r2SCAN-D4//ωB97X-D3(BJ) run on gas-phase electron-impact dissociative ionization Ni(PF3)3 + e⁻ → PF3⁺ + Ni(PF3)2 + 2e⁻ (remark: not checked against measurements) finished: thermochemical threshold energy at 0 K = 12.79 eV
B2GP-PLYP-D3(BJ)//ωB97X-D3(BJ) run on gas-phase ion-pair formation e⁻ + tBu-dad → (CH3)3CNCHCHN⁻ + tBu⁺ + e⁻, parent molecule: 1,4-di-tert-butyl-1,4-diazabutadiene (remark: not checked against measurements) finished: thermochemical threshold energy at 0 K = 8.88 eV
ωB97M-V//ωB97X-D3(BJ) run on gas-phase electron-impact dissociative ionization e + BCl2(O2CH) → BCl2⁺ + O2CH + 2e (remark: not checked against measurements) finished: thermochemical threshold energy at 0 K = 12.91 eV
PBE0-D3(BJ)//ωB97X-D3(BJ) run on gas-phase dissociative electron attachment e⁻ + Si(NH2)(NMe2)3 → Si(NMe2)3⁻ + NH2 (remark: not checked against measurements) finished: thermochemical threshold energy at 0 K = 3.64 eV
B2GP-PLYP-D3(BJ)//ωB97X-D3(BJ) run on the gas-phase dissociative electron attachment e⁻ + RhH(PF3)2 → Rh(PF3)2 + H⁻ (remark: not checked against measurements) finished: thermochemical threshold energy at 0 K = 2.22 eV
PBE0-D3(BJ)//ωB97X-D3(BJ) run on gas-phase dissociative ionization e⁻ + AlMe2(NHMe) → AlMe2 + NHMe⁺ (rearranged) + 2 e⁻ (remark: not checked against measurements) finished: thermochemical threshold energy at 0 K = 10.22 eV
PBE0-D3(BJ)//ωB97X-D3(BJ) run on gas-phase ion-pair formation e⁻ + BCl(NMe3) → B(NMe3)⁺ + Cl⁻ + e⁻ (remark: not checked against measurements) finished: thermochemical threshold energy at 0 K = 6.61 eV
r2SCAN-D4//ωB97X-D3(BJ) run on SO2 + H⁻ channel of DEA to gaseous HSO2 (remark: not checked against measurements) finished: thermochemical threshold energy at 0 K = 0.33 eV
ωB97M-V//ωB97X-D3(BJ) run on gas-phase dissociative electron attachment e⁻ + ZrCl3(NEtMe) → ZrCl3⁻ + NEtMe (remark: not checked against measurements; a ground state's spin is unsure) finished: thermochemical threshold energy at 0 K = 2.41 eV
ωB97M-V//ωB97X-D3(BJ) run on gas-phase ion-pair formation e⁻ + SiMe3(OiPr) → SiMe2(OiPr)⁺ + CH3⁻ + e⁻ (remark: not checked against measurements) finished: thermochemical threshold energy at 0 K = 9.69 eV
B2GP-PLYP-D3(BJ)//ωB97X-D3(BJ) run on dissociative electron attachment to gas-phase CoOF2 yielding CoF2⁻ + O (remark: not checked against measurements; spin-contaminated) finished: thermochemical threshold energy at 0 K = 0.74 eV
PBE0-D3(BJ)//ωB97X-D3(BJ) run on gas-phase reaction e + MoO2HCl → Mo(O)HCl⁺ + O + 2e with rearrangement of the fragment ion (remark: not checked against measurements) finished: thermochemical threshold energy at 0 K = 14.48 eV
CCSD(T)//ωB97X-D3(BJ) run on the gas-phase ion-pair formation e⁻ + SiH(CF3) → Si(CF3)⁺ (rearranged) + H⁻ + e⁻ (remark: not checked against measurements) finished: thermochemical threshold energy at 0 K = 9.13 eV
CCSD(T)//ωB97X-D3(BJ) run on gas-phase ion-pair formation e⁻ + Si(vinyl)Cl3 → SiCl3⁻ + C2H3⁺ + e⁻ (remark: not checked against measurements) finished: thermochemical threshold energy at 0 K = 10.04 eV
PBE0-D3(BJ)//ωB97X-D3(BJ) run on gas-phase dissociative electron attachment e⁻ + MoCl3(NCMe) → MoCl2(NCMe) + Cl⁻, NCMe: acetonitrile (remark: not checked against measurements) finished: thermochemical threshold energy at 0 K = -0.55 eV
CCSD(T)//ωB97X-D3(BJ) run on the gas-phase dissociative ionization e⁻ + SnMe2Cl2 → SnMeCl2⁺ + CH3 + 2 e⁻ (remark: not checked against measurements) finished: thermochemical threshold energy at 0 K = 10.73 eV